Computed values

compound, space group, system, theory, remark, result
BeCu2SiS4, I-42m, "+3% biaxial strain in (100), no Poisson relaxation", r2SCAN, -, lowest zone-centre optic mode frequency (negative when imaginary) 99.26 cm-1; average high-frequency dielectric constant 6.504; polarization-averaged long-wavelength refractive index 2.550
BaMgPd2Zn2, P-3m1, (11-20) in-plane biaxial strain of +1%, WC, -, theoretical band gap Eg 0.00 eV
Cd2SiS4, I-42m, -, LDA, -, cell volume per atom 22.9 Å^3/atom
TiOsCoGa, F-43m, -, PBEsol, -, N(E) within ~0.2 eV of EF 0.253 states/eV per atom; average Fermi velocity 2.186 10⁵ m/s; GH 109.6 GPa; VRH-averaged elastic modulus E 284.5 GPa; stiffness matrix element C11 358.3 GPa; stiffness matrix element C12 173.1 GPa
Sn3C2Si3, P3m1, -, r2SCAN+rVV10, -, N(E) within ~0.2 eV of EF 0.302 states/eV per atom
LiFeF6, R-3, -, AK13, doubtful, effective mass of electrons 8.36 m₀
LaMnFeGe2, I-4m2, -, PBEsol, -, N(E) within ~0.2 eV of EF 0.520 states/eV per atom; spin polarization P close to the Fermi level 4.74 %; maximum local spin moment 2.478 μ_B
La2OTe2, Ibam, on the lattice of La2OSe2, HSE06, -, average nearest-neighbour interatomic distance 2.621 Å; mean bond length between the Te site and its 7 nearest neighbours 3.181 Å